Calculated properties

- C guest atom in an interstitial hole of the asymmetric 64° (8 -9 1 12)/(3 2 -5 -18) grain boundary of A3 (hcp) Ru, MLFF-screened site, rank 66 out of 106 counting from the most stable, areal solute concentration 0.8 atoms/nm²: LAK + Landauer transport (remark: the same calculation in r2SCAN missed its lab check on pure metals' clean boundaries) ΔRA relative to the clean boundary -0.015 fΩ m², Sharvin-corrected specific resistance 0.683 fΩ m², mean electron reflectance with the (8 -9 1 12) grain as the incident side 53.2 %, mean electron reflectance with the (3 2 -5 -18) grain as the incident side 55.2 %, areal Landauer conductance 0.7933 ×10¹⁵ S/m²
- Ru at the Σ3 (112)[1-10] symmetric tilt grain boundary (coherent twin) in bcc Mo, substituting for Mo, 8.22 solute atoms per nm²: LAK + Landauer transport (remark: the same calculation in r2SCAN missed its lab check on pure metals' clean boundaries; the solute changed the boundary's structure; may not be converged) ΔRA relative to the clean boundary 0.133 fΩ m², Sharvin-corrected specific resistance 0.810 fΩ m², ⟨R⟩, average electron reflection probability 48.3 %, areal Landauer conductance 0.5961 ×10¹⁵ S/m²
- Zn solute at the Cu Σ5(310)[001] STGB (fcc), substitutional at Cu site, 2.47 solute atoms/nm²: PBEsol + Landauer transport (remark: the same calculation in r2SCAN missed its lab check on pure metals' clean boundaries; may not be converged) ΔRA relative to the clean boundary -0.024 fΩ m², Sharvin-corrected specific resistance 0.127 fΩ m², ⟨R⟩, average electron reflection probability 12.8 %, areal Landauer conductance 1.001 ×10¹⁵ S/m²